{"compound": "ordered Cd0.2Zn0.8S", "space_group": "R3m", "system": "biaxial ε∥ = -1.2%, (0001) plane", "method": "Stillinger-Weber (force field)", "energy relative to the unstrained cell [meV/atom]": 2.171, "mean in-plane stress, positive in tension [GPa]": -1.348}
{"compound": "ordered In0.5Ga0.5Sb", "space_group": "P3m1", "system": "uniaxial strain ∥ [11-20]: -2.4%", "method": "MACE-MPA-0 (machine-learned potential)", "energy relative to the unstrained cell [meV/atom]": 3.480, "uniaxial stress, positive in tension [GPa]": -1.413}
{"compound": "yuanjiangite (AuSn)", "system": "uniaxial strain ∥ [1-100]: +2%", "method": "PET-OMAD-S (machine-learned potential)", "energy relative to the unstrained cell [meV/atom]": 1.554, "uniaxial stress, positive in tension [GPa]": 1.152}
{"compound": "R-Nb2O5", "space_group": "C2/m", "system": "uniaxial strain ∥ [010]: +1.5%", "method": "SevenNet-l3i5 (machine-learned potential)", "energy relative to the unstrained cell [meV/atom]": 1.941, "uniaxial stress, positive in tension [GPa]": 2.860}
{"compound": "ZrWSn2Se4S4", "space_group": "C2/m", "system": "biaxial ε∥ = -0.75%, (100) plane", "method": "revPBE", "energy relative to the unstrained cell [meV/atom]": 0.660, "mean in-plane stress, positive in tension [GPa]": -0.477}
{"compound": "rhombohedral GeSe", "space_group": "R3m", "system": "biaxial ε∥ = +2%, (0001) plane", "method": "rSCAN", "remark": "doubtful: it relaxed to a cell whose proportions differ from the given one's by over 8%", "energy relative to the unstrained cell [meV/atom]": 5.193, "mean in-plane stress, positive in tension [GPa]": 1.749}
{"compound": "2H-GaSb", "system": "uniaxial strain ∥ [11-20]: +2.4%", "method": "PBE+D3", "energy relative to the unstrained cell [meV/atom]": 3.982, "uniaxial stress, positive in tension [GPa]": 1.781}
{"compound": "InGaO3", "space_group": "R3c", "system": "+1.6% biaxial strain in the (0001) plane", "method": "PET-MAD-S 1.6 (machine-learned potential)", "energy relative to the unstrained cell [meV/atom]": 7.187, "mean in-plane stress, positive in tension [GPa]": 6.455}
{"compound": "Ag2AlInTe4", "space_group": "I-4", "system": "+1.6% biaxial strain in the (001) plane", "method": "r²SCAN", "energy relative to the unstrained cell [meV/atom]": 2.110, "mean in-plane stress, positive in tension [GPa]": 0.650}
{"compound": "anti-Ruddlesden-Popper Sr4Sb2O", "space_group": "I4/mmm", "system": "shear strain of +6.75% between the [100] and [001] directions", "method": "vdW-DF2", "energy relative to the unstrained cell [meV/atom]": 11.18, "shear stress [GPa]": 1.644}
{"compound": "cubic perovskite BaTiO3", "system": "biaxial ε∥ = +2%, (001) plane", "method": "PET-OMAD-S (machine-learned potential)", "energy relative to the unstrained cell [meV/atom]": 9.641, "mean in-plane stress, positive in tension [GPa]": 5.974}
{"compound": "W2Co2CuAl3", "space_group": "Pmmm", "system": "biaxial ε∥ = -1.5%, (100) plane", "method": "PET-OMat-S (machine-learned potential)", "remark": "doubtful: it relaxed to a cell whose proportions differ from the given one's by over 8%", "energy relative to the unstrained cell [meV/atom]": 1.740, "mean in-plane stress, positive in tension [GPa]": -1.511}
{"compound": "Sc3InN4", "space_group": "C2/m", "system": "-1.5% uniaxial strain along [001]", "method": "PET-OMat-S (machine-learned potential)", "energy relative to the unstrained cell [meV/atom]": 2.735, "uniaxial stress, positive in tension [GPa]": -4.877}
{"compound": "ordered Zn0.5Cd0.5Te", "space_group": "P3m1", "system": "uniaxial strain ∥ [11-20]: -2.25%", "method": "PET-OMat-S (machine-learned potential)", "energy relative to the unstrained cell [meV/atom]": 2.293, "uniaxial stress, positive in tension [GPa]": -1.003}
{"compound": "ZrGe3O8", "space_group": "C222", "system": "under biaxial strain of +1% in the (001) plane, other dimensions fixed", "method": "PET-OMat-S (machine-learned potential)", "energy relative to the unstrained cell [meV/atom]": 2.488, "mean in-plane stress, positive in tension [GPa]": 3.345}
{"compound": "CdSnP2", "space_group": "R3m", "system": "-2.4% uniaxial strain along [1-100]", "method": "PET-MAD-S 1.6 (machine-learned potential)", "energy relative to the unstrained cell [meV/atom]": 2.839, "uniaxial stress, positive in tension [GPa]": -1.435}